Computed values

When AsIn$_4$O$_{10}$P (space group P1) is calculated with DFT (PBE), the mean interatomic distance between arsenic and its 4 nearest neighbouring atoms is 1.710 Å.